ScTaO4 (Pc), neutral missing tantalum atom (V_Ta), 24-atom cell, from the pure elements by SCAN (remark: doubtful: it includes the strain energy of another functional's geometry) => formation enthalpy 14.62 eV
ordered SnS1.5Se0.5, neutral missing selenium atom (V_Se) in a sheet, 36-atom cell, from the pure elements by r²SCAN+D3(BJ)-ATM (remark: doubtful: it includes the strain energy of another functional's geometry) => formation enthalpy 1.75 eV